Calculated properties

formula	space group	system	functional	result
intermetallic Fe3Co2Ni	P4/mmm	-	DFT (LDA)	c44 136.6 GPa; highest spin moment of any atom 2.561 Bohr magnetons
wurtzite InP	P6_3mc	biaxially strained by -3% in the (11-20) plane	DFT-PBEsol	strain perpendicular to the (11-20) plane 2.650 %